Computed values

1. H/Ge(001)-(2×1), H-covered everywhere but the reaction site, reaction SiH2* → Si* + H2(g) (elimination from an adsorbed fragment; the group's H leaves with one of its own H atoms) bridging neighbouring atoms of two dimers in one row (Ge and Ge), lateral cell area of 2.56 nm²: RPBE//r2SCAN+rVV10 (remark: not checked against measurements) E<sub>a</sub> 1.86 eV, backward barrier from the adsorbed products 0.86 eV
2. bond scission in CH<sub>2</sub>CHC* to give CH<sub>2</sub>* and CHC* on the CoSi(100) slab terminated by Co and Si and precovered with silicon at 15.4 atoms/nm², lateral cell area: 1.17 nm²: r2SCAN+rVV10//rev-vdW-DF2 (remark: not checked against measurements; the surface itself rearranges; the slab's lower magnetic state isn't used) ΔE of reaction with adsorbates at infinite separation -0.20 eV
3. am-InGaZnO<sub>4</sub> with a surface OH concentration of 6.9 per nm², Cl atom (in Cl4Ta; bonded to Ta) of reacted TaCl5 (split into Cl4Ta (on In and O) and Cl (on Ga)), adsorbate coverage of 0.86 per nm²: HSE06 ΔSCF on r2SCAN+rVV10 geometries (remark: its lab check passed, but had no case like this; one small patch, and a learned potential made the glass; the surface is metastable, as it has a lower form; other products may be lower) binding energy E<sub>b</sub> of the chlorine 2p3/2 level with respect to the vacuum level of the surface without adsorbates (calibrated to one measured line) 203.05 eV
4. adsorbed H<sub>2</sub>O on amorphous HfO<sub>2</sub> at an OH coverage of 6.7 groups per nm², intact molecule, surface coverage 0.84 nm^-2: RPA+rSE@PBEsol//r2SCAN+rVV10 (remark: not checked against measurements; one small patch, and a learned potential made the glass) adsorption energy (negative if bound) -0.93 eV